DFT results

Substitutional S on the O site in bixbyite indium sesquioxide (#206) (charge +1, spin 1/2, about C1 symmetry, nucleus: In with 6 O at 2.12 to 2.25 Å, 3.57 Å from the atom with the most spin) was studied in DD-PBE0 on HSE06 geometries (remark: this charge is never the stable one), where its quadrupole coupling eQVzz/h of ¹¹⁵In equals 138 MHz and its net spin on the atom (in its Voronoi cell) equals -0.004 electrons.
Within DD-PBE0 on HSE06 geometries, Li on Zn's site next to a vacancy of O in InGaZnO4 (P2/m) (Ga and Zn ordered in rows, charge 0, spin 1/2, on the O site with 3 In and 1 Zn at a mean 2.12 Å, about Cs symmetry, nucleus: In with 5 O at 2.13 to 2.21 Å, 3.38 Å from the atom with the most spin, mean of 2 alike) (remark: this charge is never the stable one) is found to have a quadrupole coupling eQVzz/h of ¹¹⁵In of 221 MHz and a net spin on the atom (in its Voronoi cell) of 0.142 electrons.